DFT results

Q: What does r2SCAN+rVV10 give for Eu2GeSe4 (#4)?
A: The electrons per atom (filled shells, Se 4p) is 4.5 and the band centre from the valence band top (filled shells, Se 4p) is -3.66 eV.

Q: What does r²SCAN give for Y4HfIn5 (#123)?
A: The electrons per atom (filled shells, Y 4d) is 2.1, the band centre from the Fermi level (filled shells, Y 4d) is -2.06 eV, the electrons per atom (filled shells, Hf 5d) is 3.1, the band centre from the Fermi level (filled shells, Hf 5d) is -1.88 eV, the electrons per atom (filled shells, In 5s) is 1.1 and the band centre from the Fermi level (filled shells, In 5s) is -6.03 eV.

Task: estimate the r2SCAN+rVV10 result for C6H6N2O3 (#2).
Answer: electrons per atom (filled shells, C 2p) 2.4, band centre from the valence band top (filled shells, C 2p) -5.03 eV, electrons per atom (filled shells, H 1s) 0.6, band centre from the valence band top (filled shells, H 1s) -5.26 eV, electrons per atom (filled shells, O 2p) 4.6 and band centre from the valence band top (filled shells, O 2p) -3.04 eV

Q: What does r²SCAN give for La3Ir8In (#160)?
A: The electrons per atom (filled shells, La 5d) is 2.3, the band centre from the Fermi level (filled shells, La 5d) is -3.03 eV, the electrons per atom (filled shells, La 4f) is 0.3, the band centre from the Fermi level (filled shells, La 4f) is -1.88 eV, the electrons per atom (filled shells, Ir 5d) is 7.9 and the band centre from the Fermi level (filled shells, Ir 5d) is -2.67 eV.

Q: What does r2SCAN+rVV10 give for C12H24N2O2 (#14)?
A: The electrons per atom (filled shells, N 2p) is 3.8 and the band centre from the valence band top (filled shells, N 2p) is -4.05 eV.

Task: estimate the r²SCAN result for LaPd6P4 (P-6m2).
Answer: electrons per atom (filled shells, La 5d) 2.3, band centre from the Fermi level (filled shells, La 5d) -3.50 eV, electrons per atom (filled shells, La 4f) 0.2, band centre from the Fermi level (filled shells, La 4f) -2.67 eV, electrons per atom (filled shells, Pd 4d) 9.2 and band centre from the Fermi level (filled shells, Pd 4d) -3.75 eV

Q: What does r2SCAN+rVV10 give for LiTl3Pu2S6 (#12)?
A: The electrons per atom (filled shells, S 3p) is 4.5 and the band centre from the valence band top (filled shells, S 3p) is -2.11 eV.

Task: estimate the r2SCAN+U result for Mn3Fe2Sn(PO4)6 (#1).
Answer: electrons per atom (filled shells, Sn 5p) 0.9, band centre from the valence band top (filled shells, Sn 5p) -7.02 eV, electrons per atom (filled shells, P 3p) 1.0, band centre from the valence band top (filled shells, P 3p) -6.27 eV, electrons per atom (filled shells, O 2p) 5.1 and band centre from the valence band top (filled shells, O 2p) -4.08 eV

Q: What does r2SCAN+rVV10 give for Pb2MgCl6 (#136)?
A: The electrons per atom (filled shells, Pb 6s) is 2.0, the band centre from the valence band top (filled shells, Pb 6s) is -5.91 eV, the electrons per atom (filled shells, Pb 6p) is 1.2, the electrons per atom (filled shells, Cl 3p) is 5.6 and the band centre from the valence band top (filled shells, Cl 3p) is -1.94 eV.

Task: estimate the r²SCAN result for Ca3PaPu2N6 (C2/m).
Answer: electrons per atom (filled shells, Pa 6d) 2.0, band centre from the Fermi level (filled shells, Pa 6d) -3.60 eV, electrons per atom (filled shells, Pa 5f) 1.5, band centre from the Fermi level (filled shells, Pa 5f) -2.45 eV, electrons per atom (filled shells, Pu 6d) 1.6 and band centre from the Fermi level (filled shells, Pu 6d) -3.31 eV

Task: estimate the r²SCAN result for La3Rh2Zn4 (#12).
Answer: electrons per atom (filled shells, Zn 3d) 9.9 and band centre from the Fermi level (filled shells, Zn 3d) -7.41 eV

Q: What does r²SCAN give for Na4P4O12·4H2O (#2)?
A: The electrons per atom (filled shells, H 1s) is 0.4, the band centre from the valence band top (filled shells, H 1s) is -5.84 eV, the electrons per atom (filled shells, P 3p) is 1.2, the band centre from the valence band top (filled shells, P 3p) is -5.25 eV, the electrons per atom (filled shells, O 2p) is 5.0 and the band centre from the valence band top (filled shells, O 2p) is -2.50 eV.

Q: What does r2SCAN+U give for Mg30MnCrO32 (#123)?
A: The electrons per atom (filled shells, Mn 3d) is 5.2, the band centre from the valence band top (filled shells, Mn 3d) is -4.54 eV, the electrons per atom (filled shells, Cr 3d) is 4.5, the band centre from the valence band top (filled shells, Cr 3d) is -2.75 eV, the electrons per atom (filled shells, O 2p) is 5.5 and the band centre from the valence band top (filled shells, O 2p) is -5.72 eV.

Q: What does r²SCAN give for Nb6GaSb (#200)?
A: The electrons per atom (filled shells, Sb 5s) is 1.3, the band centre from the Fermi level (filled shells, Sb 5s) is -10.68 eV, the electrons per atom (filled shells, Sb 5p) is 3.3 and the band centre from the Fermi level (filled shells, Sb 5p) is -4.22 eV.

Task: estimate the r²SCAN result for RbPrHP3O10 (#2).
Answer: electrons per atom (filled shells, P 3p) 1.1, band centre from the valence band top (filled shells, P 3p) -5.20 eV, electrons per atom (filled shells, O 2p) 5.0 and band centre from the valence band top (filled shells, O 2p) -2.61 eV

Q: What does r²SCAN give for RbLi2Be2H7 (Pnma)?
A: The electrons per atom (filled shells, Rb 4p) is 6.0, the band centre from the valence band top (filled shells, Rb 4p) is -9.34 eV, the electrons per atom (filled shells, H 1s) is 1.2 and the band centre from the valence band top (filled shells, H 1s) is -1.84 eV.

Q: What does r2SCAN+rVV10 give for NaTl3Ce2S6 (C2/m)?
A: The electrons per atom (filled shells, S 3p) is 4.6 and the band centre from the valence band top (filled shells, S 3p) is -1.79 eV.

Q: What does r²SCAN give for KLaZrO4 (P-421m)?
A: The electrons per atom (filled shells, Zr 4d) is 1.9, the band centre from the valence band top (filled shells, Zr 4d) is -2.40 eV, the electrons per atom (filled shells, O 2p) is 4.9 and the band centre from the valence band top (filled shells, O 2p) is -1.36 eV.

Task: estimate the r2SCAN+rVV10 result for C30H8F10N4 (#2).
Answer: electrons per atom (filled shells, F 2p) 5.0 and band centre from the valence band top (filled shells, F 2p) -7.72 eV

Task: estimate the r²SCAN result for ordered BaGa0.5Al1.5 (#25).
Answer: electrons per atom (filled shells, Ba 5p) 6.0, band centre from the Fermi level (filled shells, Ba 5p) -13.81 eV, electrons per atom (filled shells, Ga 4s) 1.2, band centre from the Fermi level (filled shells, Ga 4s) -6.34 eV, electrons per atom (filled shells, Ga 4p) 2.7 and band centre from the Fermi level (filled shells, Ga 4p) -1.86 eV

Q: What does r²SCAN give for MgSeO3·2H2O (#14)?
A: The electrons per atom (filled shells, H 1s) is 0.4, the band centre from the valence band top (filled shells, H 1s) is -7.03 eV, the electrons per atom (filled shells, Se 4p) is 2.1, the band centre from the valence band top (filled shells, Se 4p) is -4.43 eV, the electrons per atom (filled shells, O 2p) is 5.1 and the band centre from the valence band top (filled shells, O 2p) is -3.00 eV.

Task: estimate the r²SCAN result for La4Ge3 (#220).
Answer: electrons per atom (filled shells, La 5d) 2.0, band centre from the Fermi level (filled shells, La 5d) -1.88 eV, electrons per atom (filled shells, La 4f) 0.1, band centre from the Fermi level (filled shells, La 4f) -1.15 eV, electrons per atom (filled shells, Ge 4s) 1.4 and band centre from the Fermi level (filled shells, Ge 4s) -7.63 eV

Task: estimate the r²SCAN result for PbCl2-type ThO2.
Answer: electrons per atom (filled shells, Th 6d) 1.3, band centre from the valence band top (filled shells, Th 6d) -2.75 eV, electrons per atom (filled shells, Th 5f) 0.6, band centre from the valence band top (filled shells, Th 5f) -1.65 eV, electrons per atom (filled shells, O 2p) 4.7 and band centre from the valence band top (filled shells, O 2p) -1.83 eV

Q: What does r²SCAN give for BaNiIrSi2 (I-4m2)?
A: The electrons per atom (filled shells, Si 3p) is 3.1 and the band centre from the Fermi level (filled shells, Si 3p) is -3.55 eV.

Task: estimate the r²SCAN result for KFeIrP2 (#119).
Answer: electrons per atom (filled shells, K 3p) 6.0, band centre from the Fermi level (filled shells, K 3p) -14.92 eV, electrons per atom (filled shells, Fe 3d) 6.9, band centre from the Fermi level (filled shells, Fe 3d) -2.52 eV, electrons per atom (filled shells, Ir 5d) 8.0 and band centre from the Fermi level (filled shells, Ir 5d) -4.03 eV

Task: estimate the r2SCAN+rVV10 result for Cs2K5O2Br3 (#139).
Answer: electrons per atom (filled shells, Cs 5p) 5.9, band centre from the valence band top (filled shells, Cs 5p) -9.17 eV, electrons per atom (filled shells, K 3p) 6.0, band centre from the valence band top (filled shells, K 3p) -13.87 eV, electrons per atom (filled shells, O 2p) 5.4 and band centre from the valence band top (filled shells, O 2p) -0.41 eV

Task: estimate the r²SCAN result for GdFeCoSi2 (#119).
Answer: electrons per atom (filled shells, Gd 5d) 2.3, band centre from the Fermi level (filled shells, Gd 5d) -2.94 eV, electrons per atom (filled shells, Gd 4f) 7.0, band centre from the Fermi level (filled shells, Gd 4f) -4.82 eV, electrons per atom (filled shells, Fe 3d) 7.0 and band centre from the Fermi level (filled shells, Fe 3d) -1.81 eV

Task: estimate the r²SCAN result for La2Pt4Ga5 (#69).
Answer: electrons per atom (filled shells, La 5d) 2.0, band centre from the Fermi level (filled shells, La 5d) -2.76 eV, electrons per atom (filled shells, La 4f) 0.2, band centre from the Fermi level (filled shells, La 4f) -2.08 eV, electrons per atom (filled shells, Pt 5d) 8.9 and band centre from the Fermi level (filled shells, Pt 5d) -3.56 eV

Q: What does r2SCAN+rVV10 give for C10H20N2O3 (#1)?
A: The electrons per atom (filled shells, C 2p) is 2.8, the band centre from the valence band top (filled shells, C 2p) is -4.43 eV, the electrons per atom (filled shells, H 1s) is 0.7, the band centre from the valence band top (filled shells, H 1s) is -4.96 eV, the electrons per atom (filled shells, O 2p) is 4.6 and the band centre from the valence band top (filled shells, O 2p) is -2.94 eV.

Q: What does r²SCAN give for La2AgGaS5 (Cmc21)?
A: The electrons per atom (filled shells, Ag 4d) is 9.9, the band centre from the valence band top (filled shells, Ag 4d) is -2.79 eV, the electrons per atom (filled shells, La 5d) is 1.7, the electrons per atom (filled shells, La 4f) is 0.2, the band centre from the valence band top (filled shells, La 4f) is -1.56 eV and the electrons per atom (filled shells, Ga 4s) is 1.0.

Q: What does r²SCAN give for La2Rh2Zn3 (#12)?
A: The electrons per atom (filled shells, La 5d) is 2.5, the band centre from the Fermi level (filled shells, La 5d) is -2.42 eV, the electrons per atom (filled shells, La 4f) is 0.2, the band centre from the Fermi level (filled shells, La 4f) is -1.77 eV, the electrons per atom (filled shells, Rh 4d) is 8.5 and the band centre from the Fermi level (filled shells, Rh 4d) is -2.39 eV.

Task: estimate the r²SCAN result for AgAu5Al (P4/mmm).
Answer: electrons per atom (filled shells, Ag 4d) 9.9, band centre from the Fermi level (filled shells, Ag 4d) -4.47 eV, electrons per atom (filled shells, Au 5d) 9.7, band centre from the Fermi level (filled shells, Au 5d) -4.64 eV, electrons per atom (filled shells, Al 3p) 2.5 and band centre from the Fermi level (filled shells, Al 3p) -4.32 eV